DFT results

amorphous Ga-Zn-O with Ga:Zn = 5:1, Ga atom (bonded to 5 O; to 4 O without the defect; 3.32 Å from the defect) at interstitial H (charge -1; as a hydroxyl; nearest metals Ga at 2.2 Å, Zn at 2.5 Å, Ga at 2.5 Å, Ga at 2.7 Å and Ga at 3.1 Å) | HSE06 on r2SCAN geometries (remark: such values missed their lab check; a learned potential made the glass; metals trap two of the electrons; includes a lasting rearrangement of the glass) | gallium-71 quadrupolar coupling C_Q 10.2 MHz
amorphous In-Ga-O with In:Ga = 1:5, Ga atom (bonded to 5 O at 1.88 to 2.08 Å), defect-free, melt-quenched sample 7 | DFT-r2SCAN (remark: such values missed their lab check; a learned potential made the glass) | gallium-71 quadrupolar coupling C_Q -8.9 MHz | asymmetry parameter η of the electric field gradient tensor 0.80